crystal & symmetry & system & method & remark & result \\
\hline
ordered GaP$_{0.5}$As$_{0.25}$Sb$_{0.25}$ & R3m, #160 & tin substituting for antimony ($\mathrm{Sn_{Sb}}$), 1 in 4 & PBE & doubtful: the moment doesn't fit the electron count, so bands are partly filled on this k-mesh & net spin moment of the cell 0.630 μB; largest spin moment on one atom 0.061 μB \\
MgNiO$_2$ & C2/m, #12 & neutral nickel vacancy defect ($\mathrm{Vac_{Ni}}$) (site 2 of 2), 24-atom cell & vdW-DF2 & - & net spin moment of the cell 8 μB; largest spin moment on one atom 1.539 μB \\
SnGe2SiO8 & Imm2 & neutral Ge vacancy (site 2 of 2), 36-atom cell & PBE+D3(BJ) & - & net spin moment of the cell 3.998 μB; largest spin moment on one atom 0.858 μB \\
M'-YTaO4 & P2/c & neutral Y vacancy, 24-atom cell & LDA & - & net spin moment of the cell 3 μB; largest spin moment on one atom 0.522 μB \\
TlGeI$_3$ & Cmcm, #63 & neutral germanium antisite on the iodine site ($\mathrm{Ge_{I}}$) (site 2 of 2), 30-atom cell & r2SCAN & - & net spin moment of the cell 1 μB; largest spin moment on one atom 0.175 μB \\
tetragonal CsAuCl$_3$ perovskite & - & neutral copper interstitial ($\mathrm{Cu_{i}}$), 30-atom cell & PBE+D3 & doubtful & net spin moment of the cell 0.279 μB; largest spin moment on one atom 0.066 μB \\
ordered W$_{0.25}$Mo$_{0.75}$Te$_2$ & P-6m2, #187 & neutral tellurium vacancy defect ($\mathrm{Vac_{Te}}$) (site 4 of 4), 36-atom cell & r2SCAN & - & net spin moment of the cell 2 μB; largest spin moment on one atom 0.621 μB \\
InGaSe2 & - & neutral In vacancy in a sheet, 32-atom cell & TPSS & - & net spin moment of the cell 1 μB; largest spin moment on one atom 0.204 μB \\
ε-FeSi & P213 & Mn substituting for Fe, 12.5% Mn & LDA & - & net spin moment of the cell 5.038 μB; largest spin moment on one atom 1.604 μB \\
ordered Hf$_{0.25}$Ti$_{0.75}$O$_2$ & Immm, #71 & vanadium substituting for titanium (site 1 of 2), 1 in 9 & HSE06+D3(BJ)-ATM & - & net spin moment of the cell 1 μB \\
zinc-blende ZnS & F-43m & Ga substituting for Zn, 1 in 16 & PBE & - & net spin moment of the cell 0.926 μB; largest spin moment on one atom 0.209 μB \\
GaScAl$_2$O$_6$ & R3, #146 & tin substituting for scandium ($\mathrm{Sn_{Sc}}$), 1 in 4 & WC & - & net spin moment of the cell 0.926 μB; largest spin moment on one atom 0.250 μB \\
MgCd2ZnS2O2 & Amm2 & neutral Cd vacancy, 32-atom cell & PBE & - & net spin moment of the cell 1.985 μB; largest spin moment on one atom 0.236 μB \\
Si$_3$Ge$_2$Sn & P3m1, #156 & arsenic substituting for germanium ($\mathrm{As_{Ge}}$) (site 1 of 2), 12.5% As & TPSS & doubtful & net spin moment of the cell 0.020 μB; largest spin moment on one atom 0.001 μB \\
wurtzite AlN & P63mc & neutral Al interstitial, 48-atom cell & r2SCAN+D4 & - & net spin moment of the cell 1 μB; largest spin moment on one atom 0.046 μB \\
K$_2$WO$_4$ (potassium orthotungstate) & P-1, #2 & vanadium substituting for tungsten, 1 in 4 & LAK & - & net spin moment of the cell 1 μB; largest spin moment on one atom 0.359 μB \\
MnS (manganous sulfide) & R-3m, #166 & silver substituting for manganese ($\mathrm{Ag_{Mn}}$), 1 in 14 & LDA & - & net spin moment of the cell 4 μB; largest spin moment on one atom 3.845 μB \\
rhombohedral gallium(III) fluoride & - & mercury substituting for gallium ($\mathrm{Hg_{Ga}}$), 1 in 8 & PBEsol & - & net spin moment of the cell 0.999 μB; largest spin moment on one atom 0.304 μB \\
ordered ZnS$_{0.5}$Se$_{0.5}$ & R3m, #160 & bismuth substituting for zinc ($\mathrm{Bi_{Zn}}$) (next to 3 S and 1 Se), 1 in 14 & PBE+D3 & - & net spin moment of the cell 1 μB; largest spin moment on one atom 0.234 μB \\
Nb2O5 & Pbam & neutral F interstitial, 28-atom cell & r2SCAN & - & net spin moment of the cell 1 μB; largest spin moment on one atom 0.807 μB \\
WSe2 & - & neutral W vacancy in a sheet, 36-atom cell & LDA & doubtful: the moment doesn't fit the electron count, so bands are partly filled on this k-mesh & net spin moment of the cell 1.454 μB; largest spin moment on one atom 0.088 μB \\
HfGeO$_4$ (hafnium germanate) & I4$_1$/a, #88 & neutral germanium vacancy defect ($\mathrm{Vac_{Ge}}$), 24-atom cell & r2SCAN+D3(BJ) & - & net spin moment of the cell 4 μB; largest spin moment on one atom 0.729 μB \\
CaO (burnt lime) & I4/mmm, #139 & neutral lithium interstitial ($\mathrm{Li_{i}}$), under +3% of biaxial strain in the (001) plane, 32-atom cell & r2SCAN & doubtful & net spin moment of the cell 0.000 μB; largest spin moment on one atom 0.000 μB \\
Al5P3As2 & I-4m2 & neutral As vacancy, 50-atom cell & PBEsol & - & net spin moment of the cell 1 μB; largest spin moment on one atom 0.045 μB \\
GeSi5N8 & Pm & neutral N interstitial, 28-atom cell & r2SCAN & - & net spin moment of the cell 1 μB; largest spin moment on one atom 0.592 μB \\
β-trisilicon tetranitride & - & neutral silicon vacancy defect ($\mathrm{Vac_{Si}}$), 28-atom cell & PBEsol & doubtful: the moment doesn't fit the electron count, so bands are partly filled on this k-mesh & net spin moment of the cell 3.473 μB; largest spin moment on one atom 0.653 μB \\
half-Heusler ScNiSb & F-43m, #216 & neutral scandium antisite on the nickel site ($\mathrm{Sc_{Ni}}$), 24-atom cell & r2SCAN+rVV10 & doubtful & net spin moment of the cell 0.407 μB; largest spin moment on one atom 0.070 μB \\
ordered Ge$_{0.25}$Si$_{0.75}$ & P2/m, #10 & neutral silicon vacancy defect ($\mathrm{Vac_{Si}}$) (next to 4 Si), 32-atom cell & PBE0 & doubtful & net spin moment of the cell 0.500 μB; largest spin moment on one atom 0.195 μB \\
TiAlO3 & R-3 & Sn substituting for Ti, 1 in 8 & HSE03 & - & net spin moment of the cell 8 μB; largest spin moment on one atom 0.893 μB \\
ordered In$_{0.25}$Al$_{0.75}$Sb$_{0.5}$As$_{0.5}$ & C2, #5 & sulfur substituting for antimony ($\mathrm{S_{Sb}}$), 1 in 8 & r2SCAN & doubtful & net spin moment of the cell 0.325 μB; largest spin moment on one atom 0.033 μB \\
fergusonite yttrium orthoniobate & - & neutral yttrium vacancy defect ($\mathrm{Vac_{Y}}$), 24-atom cell & PBEsol & - & net spin moment of the cell 3 μB; largest spin moment on one atom 0.524 μB \\
AlSc4N5 & I4/m & S substituting for N (next to 2 Al and 4 Sc), 1 in 15 & PBEsol & doubtful & net spin moment of the cell 0.203 μB; largest spin moment on one atom 0.007 μB \\